{"formula": "zinc-blende InP", "sg": "F-43m", "case": "O on P's site", "xc": "HSE", "minimum O–In interatomic distance in charge state +1 [Å]": 2.34, "O off-site displacement, q = +1 [Å]": 0.03, "minimum O–In interatomic distance in charge state 0 [Å]": 2.29, "O off-site displacement, q = 0 [Å]": 0.04, "minimum O–In interatomic distance in charge state -1 [Å]": 2.25, "O off-site displacement, q = -1 [Å]": 0.07}
{"formula": "In4AsP3", "sg": "P-43m", "case": "O on P's site, an ordered alloy", "xc": "r2SCAN+rVV10", "minimum O–In interatomic distance in charge state -1 [Å]": 2.15, "O off-site displacement, q = -1 [Å]": 0.56}